LDA run on Hf₂Zr₃Zn (P4/mmm, No. 123) finished: density of states N(E) averaged over approximately EF ± 0.2 eV = 1.327 states/eV per atom
HSE06 run on Ti₂PtPd (P4/mmm, No. 123) finished: density of states N(E) averaged over approximately EF ± 0.2 eV = 0.810 states/eV per atom, average band velocity magnitude at EF = 4.690 10⁵ m/s
WC run on La₂Rh₃Ge (R-3m, No. 166), -4.5% biaxial strain parallel to (0001) finished: density of states N(E) averaged over approximately EF ± 0.2 eV = 0.614 states/eV per atom
LDA run on Ba2Mg3Si (R-3m) finished: density of states N(E) averaged over approximately EF ± 0.2 eV = 0.639 states/eV per atom
LDA run on Cs₂NaZnF₆ (Fm-3m, No. 225), at p = 8 GPa (remark: doubtful: the average over energy may be far from the value at the Fermi level itself, and can even change the other way) finished: density of states N(E) averaged over approximately EF ± 0.2 eV = 1.040 states/eV per atom
r²SCAN+SOC run on NbMoCu₂Al₄ (P-4m2, No. 115) finished: density of states N(E) averaged over approximately EF ± 0.2 eV = 0.632 states/eV per atom
mBEEF run on Zn₂Ni₃In (R-3m, No. 166) finished: density of states N(E) averaged over approximately EF ± 0.2 eV = 0.825 states/eV per atom
r²SCAN+rVV10 run on Ta₂W₂Al (I4/mmm, No. 139) finished: density of states N(E) averaged over approximately EF ± 0.2 eV = 0.704 states/eV per atom